Simulation summary

We ran r²SCAN on CeAg8Se6 [R-3] and found that its ΔHf is -0.48 eV/atom.
When ZnInGaTeS3 [P1] is calculated with r²SCAN+rVV10, the ΔHf is -0.73 eV/atom.
We ran r²SCAN on Nb3Fe8In [P3m1] and found that its ΔHf is -0.01 eV/atom.
We ran r²SCAN on Ir₂Ni₂Ti₃ [C2/m] and found that its ΔHf is -0.64 eV/atom.
When Ge₂RhRuY [I4̄m2] is calculated with r²SCAN, the ΔHf is -0.85 eV/atom.
We ran r²SCAN on TiBe12 [I4/mmm] and found that its ΔHf is -0.16 eV/atom.
When AuInNi₂ [Fm3̄m] is calculated with r²SCAN, the ΔHf is -0.08 eV/atom.
When Cu3Au2Zn6 [Imm2] is calculated with r²SCAN, the ΔHf is -0.10 eV/atom.